Simulation summary

LuBiAl2O6 (P4/mmm) by r²SCAN0 → calculated Eg 5.43 eV
CoPt6Sn (P4/mmm), -1% biaxial strain in the (001) plane by PBEsol → lattice strain Δd/d0 of the (001) planes 1.303 %
NiCoP (P4/nmm, tetragonal), under biaxial strain of +3% in the (100) plane by LDA (remark: doubtful: the average over energy may be far from the value at the Fermi level itself, and can even change the other way) → electronic DOS in a window of about ±0.2 eV centered on the Fermi energy 0.247 states/eV per atom
rhombohedral perovskite NbKO3, under biaxial strain of -1.5% in the (11-20) plane by r²SCAN+D3(BJ) → elastic strain energy 4.986 meV atom⁻¹, mean biaxial stress (tension positive) -4.340 GPa
AlFeLa2O6 (C2/m, monoclinic), under biaxial strain of +1% in the (001) plane by r2SCAN → unit-cell parameter a 9.544 Å, b lattice parameter 5.502 Å, unit cell dimension c 5.490 Å, density 6.492 g/cm³, avg. NN distance rNN 2.020 Å, shortest bond length from La to its first coordination sphere 2.402 Å
PbRb2Se2 (Ibam, orthorhombic) by LAK → calculated minimum direct energy gap 1.841 eV
Ti8Si2C3N (Cm, monoclinic) by HSE06 → calculated Eg 0.00 eV
Mg3Ag2CuY3 (P-62m, hexagonal) by LDA → electronic DOS in a window of about ±0.2 eV centered on the Fermi energy 0.874 states/eV per atom
IrBaK2O4 (I-4m2, tetragonal) by MACE-MPA-0 (machine-learned potential) → shear modulus (VRH average) 22.84 GPa, Hill-averaged Young's modulus 59.61 GPa, Hill-averaged Poisson ratio 0.305, speed of sound (longitudinal, polycrystalline) 3.890 km s⁻¹, speed of sound (shear waves, polycrystal) 2.060 km s⁻¹, Debye temperature derived from elastic moduli 260.6 K
CH4N2Se (P-421m), +3% biaxial strain in the (001) plane, other dimensions held by HSE06+D3 → avg. NN distance rNN 1.159 Å, shortest bond length from Se to its first coordination sphere 1.861 Å, maximum distance from Se to its first-shell neighbors 1.861 Å
In5Co4Fe (P4/mmm, tetragonal) by v2-sregTM → electronic DOS in a window of about ±0.2 eV centered on the Fermi energy 0.671 states/eV per atom, degree of spin polarisation around EF -17.49 %, largest single-site spin moment (m_max) 2.310 Bohr magnetons
TaBiO4 (Cmcm, orthorhombic) by LDA (remark: doubtful: it includes the strain energy of another functional's geometry) → E_f -2.31 eV per atom
Au6LuY (Pmm2, orthorhombic) by LDA → calculated Eg 0.00 eV
C4H3Cl2NS (P21/c) by HSE06+D3(BJ) (remark: without LO-TO splitting) → highest-frequency Γ mode without LO–TO splitting 3251 cm⁻¹
Sc3Sb2Te (C2/c, monoclinic) by PBEsol (remark: doubtful: it relaxed to a cell whose proportions differ from the given one's by over 8%) → electronic DOS in a window of about ±0.4 eV centered on the Fermi energy 0.432 states/eV per atom, relative energy vs. Immm ordering -0.187 meV atom⁻¹
Al2Ir3Ta (P4/mmm, tetragonal), at 5 GPa by r²SCAN+rVV10 → electronic DOS in a window of about ±0.2 eV centered on the Fermi energy 0.250 states/eV per atom